First-principles data

Crystal; Symmetry; Case; Method; Average volume per atom [Å³/atom]
InGa3PBi3; Pmm2, orthorhombic; -; vdW-DF3-opt1; 30
In6Sb3Te2Se; C2/m, monoclinic; -; LDA+SOC; 27
AgGaGeSeS3; P1, triclinic; -; PET-OMat-S+D3(BJ) (machine-learned potential); 23
MgCd2HgS4; I-42m, tetragonal; (001) plane strained biaxially by +1%; GGA-PBEsol; 24